{"formula": "Zn at the [1-10] Σ19 (331) symmetric tilt GB in fcc Cu", "case": "Cu-site substitution, solute areal density 0.9 nm⁻²", "xc": "r²SCAN", "shortest Zn-Cu contact [angstrom]": 2.54, "Bader-analysis charge state of the zinc solute (negative = electrons gained) [e]": 0.27, "additional expansion perpendicular to the boundary plane vs. the clean boundary [angstrom]": 0.01}